First-principles data

Formula, Symmetry, Theory, Density of states within about 0.2 eV of the Fermi level [states/eV per atom]
As2 Ga3 In1 N2, No. 6, DFT-PBE, 0.112